Calculated properties

Ni₅Pt₅Co₂Fe₄ (Amm2, orthorhombic), neutral antisite Ni on the Co sublattice (Ni_{Co}) (next to 4 Fe and 8 Ni), 32-atom simulation cell by PBEsol -> DOS near EF (about ±0.4 eV) 0.904 states/eV per atom, spin polarization around the Fermi energy -50.58 %, total magnetic moment per cell 39.54 Bohr magnetons, highest spin magnetic moment among all atomic sites 3.022 Bohr magnetons
Nb₅Se₄ (I4/m, tetragonal), (001) slab, 3.4-Å-thick slab by PET-MAD-S 1.6 (machine-learned potential) -> surface energy σ 1.4 J m-2
AlGa₂P₃ (P3m1, trigonal), Zn dopant on an Al site (Zn_{Al}) (site 1 of 2), sublattice concentration 1/8 by PBEsol -> substitutional energy 1.4 eV
HfTi3Si4 (Pmc21) by HSE06 -> DOS near EF (about ±0.4 eV) 0.253 states/eV per atom